1. Al (fcc) sigma-9 (221)[1-10] symmetric tilt boundary containing Pb, 0.96 nm² per solute atom: r²SCAN (remark: only its sign was checked against measurements) Rice-Wang change in cleavage work per impurity atom (negative when embrittling), impurity left in place on cleavage -1.17 eV, change in work of separation per unit area (solute left in its as-cleaved position) -0.20 J/m²
2. a-InGaO (In:Ga = 3:1), In atom (bonded to 5 O; to 6 O without the defect; 2.38 Å from the defect) at an O vacancy holding one H (charge +1; as H on metal; the missing O was bonded to 3 In and 1 Ga; nearest metals Ga at 1.8 Å, In at 2.3 Å, In at 2.4 Å, In at 2.8 Å and In at 3.7 Å): r²SCAN (remark: such values missed their lab check, which had only other elements; a learned potential made the glass) ¹¹⁵In nuclear quadrupole coupling constant (C_Q) 193 MHz, EFG tensor asymmetry 0.58
3. clean (110) surface of NiAl, surface Al atom (bonded to 6 Ni and 3 Al, and to Cl of the adsorbate; 0.2 Å above the adsorbate-free surface's top heavy atom) beside reacted GaCl3 (split into Cl2Ga (on Al and Ni) and Cl (on Al and Ni)), areal coverage of 1.08 per square nanometer: r2SCAN ΔSCF on r2SCAN+rVV10 geometries (remark: its lab check passed, but had no case like this; other products may be lower) Al 2p3/2 core-level shift with respect to the substrate line 0.51 eV, Al 2p3/2 initial-state shift vs. the substrate line 0.62 eV, Al 2p3/2 XPS shift due to final-state effects, measured from the substrate's own peak -0.11 eV
4. β-Si3N4 (space group P6_3/m, #176), As_{Si} defect, charge 0, spin 1/2, about Cs symmetry, nucleus: Si with 4 N at 1.72 to 1.74 Å, 5.87 Å from the atom with the most spin, mean of 2 alike: DD-PBE0 on HSE06 geometries (remark: this charge is never the stable one; the isotropic part lacks core polarization) isotropic ²⁹Si hyperfine parameter A_iso -10.3 MHz, A_dip(²⁹Si) (A∥ = A_iso + 2A_dip) -0.65 MHz
5. wurtzite AlN with Lu on 41.7% of the cation sites, stress-free, one quasi-random Al28Lu20N48 cell: HSE06 (remark: not checked against measurements) a 3.380 angstrom, lattice parameter c 5.149 angstrom
6. gaseous TiCl4(NCMe)⁺, doublet, cation of: (acetonitrile)tetrachlorotitanium: ωB97X-D3(BJ) E_ZPE 1.452 eV
7. bare Ru(0001), reaction RuO4 → RuO3* + O* at a full inhibitor layer of aniline (bound by aniline → C6H6N* + ½ H2; 1.9 per nm²), less one molecule per cell,, 1.57 nm² cell: optB88-vdW//r2SCAN+rVV10 (remark: not checked against measurements; an unconfirmed saddle) TS energy relative to separated reactants -4.70 eV, increase in TS energy caused by the inhibitor, relative to the uninhibited surface, each at its best site -0.14 eV
8. Cu(111) (clean surface), N atom (bonded to 2 H and C, and to Cu of the surface) of intact adsorbed aniline, areal coverage of 1.14 per square nanometer: PBEsol ΔSCF on r2SCAN+rVV10 geometries (remark: its lab check passed, but had no case like this) EB(N 1s) (EF = 0, calibrated to one experimental line) 400.17 eV
9. N vacancy near the Si3N4/Al0.25Ga0.75N interface, polar faces of Al0.25Ga0.75N, 4.0 Å into amorphous Si3N4 from interface 2 (N face, (000-1), of Al0.25Ga0.75N), site bonded to 3 Si: HSE06 (remark: one site in one model; this method missed its lab check) isotropic 29Si hyperfine splitting constant of the atom bearing the most spin density, in the 0 charge state -570.8 MHz
10. gaseous Al(tBu)3, name: tris(tert-butyl)aluminium: ωB97M-V//ωB97X-D3(BJ) Al 3p character of the excess-electron orbital in the relaxed anion 68 %, Al 3s character of the excess-electron orbital in the relaxed anion 12 %, C 2p character of the excess-electron orbital in the relaxed anion 8 %, H 1s character of the excess-electron orbital in the relaxed anion 4 %, fraction of the relaxed anion's excess-electron orbital outside the occupied free-atom shells 4 %, r.m.s. radius of the attached electron's orbital in the geometry-optimised anion 2.3 angstrom
11. C7H4NO4⁻(aq), singlet, protonated at ring N; ligand, in any protonation state: dipicolinate: ωB97M-V/SMD//B3LYP-D4 with no outer waters q_IAO(most negative donor atom) -0.73 e, intrinsic atomic orbital (IAO) charge of the most positive hydrogen 0.373 e
12. a-InGaO (In:Ga = 1:2), O atom (neighbours Ga at 1.81 Å (which has 4 O), Ga at 1.91 Å (4 O), In at 2.14 Å (5 O); 2.56 Å from the defect) at an O vacancy holding one H (charge +1; as H on metal; the missing O was bonded to 1 In and 2 Ga; nearest metals Ga at 1.9 Å, Ga at 2.0 Å, In at 2.3 Å, In at 3.3 Å and Ga at 3.5 Å): HSE06 ΔSCF on r2SCAN geometries (remark: not checked against measurements; a learned potential made the glass; without the cell's charged background, about 0.2 eV higher per unit of positive charge) ΔEB(O 1s) with respect to the pristine-film O average 0.34 eV